Calculated properties

According to hybrid DFT (HSE06), Ti on Hf's site near the interface of monoclinic HfO2(001) on amorphous SiO2 (d = 0.8 Å from interface 2 into the monoclinic HfO₂ layer, site with 7 O nearest neighbours) (remark: one site in one model; one charge is only metastable; a lower electronic state wasn't relaxed; this method missed its lab check; includes rebonding) has an optical charge-transition level (-2 → -1) above EV of m-HfO₂ of 4.63 eV, a relaxation energy after the vertical transition from charge -2 to -1 of 1.75 eV and a mass-weighted atomic displacement on charge capture or emission, ΔQ (-1/-2) of 11.6 amu^½ Å.